Calculated properties

| formula | system | functional | remark | result |
|---|---|---|---|---|
| SiH₃/Rh(111) precovered with hfac at a density of 1.3 nm⁻² | 1.57 nm² cell, hfac: hexafluoroacetylacetonate | rev-vdW-DF2 | this method missed its lab check on clean surfaces | formation energy relative to SiH₄(g) and H₂(g) -2.40 eV |
| CN on Al/Co-terminated CoAl(110) with 6.6 preadsorbed Al(CH₃) per nm² | 0.91 nm² of surface per periodic cell | r²SCAN+rVV10//rev-vdW-DF2 | the same calculation in rev-vdW-DF2 missed its lab check on clean surfaces; the program warned about an electronic state; the slab's lower magnetic state isn't used | formation energy relative to CH₄(g), NH₃(g) and H₂(g) 2.38 eV; ΔE_ads relative to the clean surface (positive = weaker adsorption) 0.65 eV |
| atomic N on (CH₃)₃CN-precovered Mo(110) (2.9 (CH₃)₃CN/nm²) | 1.75 nm² of surface per periodic cell | RPBE//rev-vdW-DF2 | the same calculation in rev-vdW-DF2 missed its lab check on clean surfaces | formation energy relative to NH₃(g) and H₂(g) -0.55 eV |
| Ir(C2H4)2Cp adsorbed on Ir(111) precovered with 1.9 (Cp) per nm² | 1.61 nm² of surface per periodic cell | RPBE//rev-vdW-DF2 | the same calculation in rev-vdW-DF2 missed its lab check on clean surfaces; the layer has a lower arrangement that the search missed | formation energy (against Ir(C2H4)2Cp(g)) 0.43 eV |
| O₂ as a molecular interstitial in an amorphous oxide with cation composition In:Ga = 1:5 | void-adjacent site where it sits as triplet O₂ in charge state 0, neither O bonded to a metal, EF at the CBM, relative to O₂ gas | hybrid DFT (HSE06) | a learned potential made the glass; not checked against measurements, and a related check on crystals missed; without dispersion; one site in one model | defect formation energy, q = 0 1.23 eV; defect formation energy, q = -1 -0.16 eV; defect formation energy, q = -2 -0.83 eV |
| N replacing O near the interface of an amorphous HfO₂ layer on amorphous InGa₃Zn₂O₈ | 2.3 Å into the amorphous InGa3Zn2O8 from interface 1, at a site bonded to 2 Ga + 1 In, Fermi level at the VBM of amorphous InGa3Zn2O8, against N2 molecules and O2 molecules | DFT (r2SCAN) | one site in one model; includes a wider rearrangement of the stack; not checked against measurements | formation energy (q = 0) 4.29 eV |
| Hf(N(CH3)2)2Cp(NH) adsorbed on Hf/N-terminated HfN(100) | - | rev-vdW-DF2 | this method missed its lab check | E_form using solid Hf and CH₄, NH₃ and H₂ gases as references 3.60 eV |
| C on Si's site near the interface of nitrided SiO2 on the polar faces of 4H-SiC | 1.9 Å into the amorphous SiO2 from interface 2, the C face, (000-1), of 4H-SiC against nitrided SiO2, at a site bonded to 4 O, Fermi level at the VBM of 4H-SiC, against graphite and Si | HISS | one site in one model; includes a wider rearrangement of the stack; its rebonding leaves an atom further out short of a bond; involves a charge that breaks a bond of the interface's own; not converged with the cell's size; not checked against measurements | formation energy (q = -1) 8.97 eV; formation energy (q = -2) 11.63 eV |